Simulation summary

Q: What does r2SCAN+rVV10 give for the etch step H(g) → H (on its neighbour Ge), with the surface's Ge-Ge parted (the first reaction of H• near the Ge-Ge back bond of (*Ge)2(*GeCl)GeCl) on mono-Cl-terminated Ge(100)-(2×1) (one Cl bonded to each dimer atom) (periodic surface cell, 1.28 nm² in area) (remark: the saddle may be that of another motion)?
A: The Ge-H separation at the saddle point (bond formed in the reaction) is 4.48 Å and the lower limit of the imaginary vibrational frequency at the transition state is 109 cm^-1.